First-principles data

Ru₃MoTi₄ [P4/mmm], V_Mo (q = 0), 32-atom supercell by DFT (r2SCAN) → average outward breathing displacement of the defect's nearest neighbours -0.018 Å, maximum host-atom displacement Δr_max 0.030 Å